Calculated properties

## wurtzite GaN (0001) slab model (space group P63mc, 6 cation layers, no substrate), 2×2 cell, with 2 × (NH2⁻ added on the positive face and H⁺ added on the negative face) per 35 Å² cell
r²SCAN+rVV10 results
remark: not checked against measurements; unsure, as the film's gap is nearly or fully closed in r2SCAN+rVV10; rough
E(triplet) − E(singlet): 2.0 eV